Compound	Symmetry	System	Theory	Remark	Result
stibnite-type Bi2S3	-	lead-for-bismuth substitution, 4c site (0.01, 0.25, 0.17), most favorable growth conditions for this defect	r2SCAN+rVV10 with HSE06 band edges	further charges may be stable	formation energy (EF = Eg/2) 0.29 eV
Zr2PS2	R-3m	-	r2SCAN+rVV10	-	calculated band gap of the monolayer 0.00 eV
CuHPO4	#148	(10-11)-oriented surface, outermost layer Cu, subsurface HO4, from the bulk band edges	r2SCAN meta-GGA	-	ionization potential (IP) 7.49 eV
FeTi2P3O12	#167	(10-11)-oriented surface, outermost layer a half-occupied layer of PO2, subsurface O	r2SCAN meta-GGA	-	atom-projected moment m of the Fe atoms closest to the surface 3.38 Bohr magnetons
HP2-SiS2	-	sulfur-site vacancy, 4e site (0.41, 0.14, 0.58)	r2SCAN with HSE06 band edges	-	300 K emission peak width (FWHM) for capture of a VBM hole by the -1 charge state 0.51 eV
Au2O7Se2	#32	oxygen self-interstitial, atomic chemical potentials pinned by the products of host decomposition	r2SCAN+rVV10 with HSE06 band edges	further charges may be stable	defect formation energy of the 0 charge state for EF at the valence band edge 1.15 eV; defect formation energy of the -1 charge state for EF at the valence band edge 4.55 eV; defect formation energy of the -2 charge state for EF at the valence band edge 7.25 eV
Mg2ZrO4	C2/m	(20-1) surface, ending in O over Mg	r2SCAN meta-GGA	-	E_CBM − ESS (lowest unoccupied surface state) 0.30 eV; tensile surface stress τ averaged over in-plane directions -0.5 N/m
ordered Mg0.75Zn0.25Te	#215	tellurium on the zinc site, under the most favorable growth conditions for the defect	r2SCAN+rVV10 with HSE06 band edges	-	defect formation energy of the +3 charge state for EF at the valence band edge 1.22 eV; defect formation energy of the +2 charge state for EF at the valence band edge 0.51 eV; defect formation energy of the +1 charge state for EF at the valence band edge 0.85 eV; defect formation energy of the 0 charge state for EF at the valence band edge 1.60 eV; defect formation energy of the -1 charge state for EF at the valence band edge 3.42 eV; defect formation energy of the -2 charge state for EF at the valence band edge 5.34 eV